Computed values

A (100)-oriented surface of Mn₂Pt₅Zn in Pbam (t_film = 8.1 Å) was studied in DFT-PBEsol, where its γ_surf equals 2.36 J/m^2.
Within DFT (LDA), the (110) surface of Li2CaI4 in C2/m (8.6 Å film) (remark: doubtful: it includes the strain energy of another functional's geometry) is found to have a γ_surf of 0.24 J/m^2.
Within SCAN+rVV10, the (0001) surface of BaMg3 in P63/mmc (8.1 Å film) (remark: doubtful: it includes the strain energy of another functional's geometry) is found to have a γ_surf of 0.57 J/m^2.
A (11-20)-oriented surface of Ti₄AlSnC₂ in P-6m2 (t_film = 6.2 Å) was studied in DFT-r2SCAN, where its γ_surf equals 2.33 J/m^2.
Within MS-PBEl, the (100) surface of Fe3Ir in Pmmn (4.0 Å film) (remark: doubtful: it includes the strain energy of another functional's geometry) is found to have a γ_surf of 2.32 J/m^2.
Within r²SCAN+D3(BJ)-ATM, the (111) surface of Cs2WBr6 in Fm-3m (18.3 Å film) is found to have a γ_surf of 0.15 J/m^2.
Within HSE12s, a (100)-oriented surface of Ag₇Cu₂ in C2/m (t_film = 4.3 Å) (remark: doubtful: it includes the strain energy of another functional's geometry) is found to have a γ_surf of 0.93 J/m^2.
A (110)-oriented surface of Sc₄Ni₂GaGe₄ in C2/m (t_film = 3.8 Å) was studied in SevenNet-0 (machine-learned potential), where its γ_surf equals 1.42 J/m^2.
A (110)-oriented surface of Sc₂RuCo in P4/mmm (t_film = 11.1 Å) was studied in HISS (remark: doubtful: it includes the strain energy of another functional's geometry), where its γ_surf equals 2.26 J/m^2.
A (110)-oriented surface of Zr₂MoRh in Fm-3m (t_film = 9.2 Å) was studied in rev-vdW-DF2 (remark: doubtful: it includes the strain energy of another functional's geometry), where its γ_surf equals 2.29 J/m^2.
The (111) surface of La2NiGa6 in Fm-3m (5.1 Å film) was studied in DFT-r2SCAN, where its γ_surf equals 1.08 J/m^2.
Within PET-OMat-S (machine-learned potential), a (110)-oriented surface of Ba₃Pb₅ in Cmcm (t_film = 14.0 Å) is found to have a γ_surf of 0.33 J/m^2.
Within DFT-r2SCAN, the (101) surface of BaAl2Ge2 in I4/mmm (16.1 Å film) (remark: doubtful: it includes the strain energy of another functional's geometry) is found to have a γ_surf of 0.73 J/m^2.
Within PET-OMat-S (machine-learned potential), a (110)-oriented surface of ScTiCo₂ in P4/mmm (t_film = 4.2 Å) is found to have a γ_surf of 1.53 J/m^2.
A (110)-oriented surface of Pt₅Ge in C2/m (t_film = 4.5 Å) was studied in DFT-HSE06 (remark: doubtful: it includes the strain energy of another functional's geometry), where its γ_surf equals 1.58 J/m^2.
The (110) surface of Heusler MnFe2Al in Fm-3m (6.0 Å film) was studied in DFT-PBEsol (remark: not the ground state), where its γ_surf equals 2.94 J/m^2.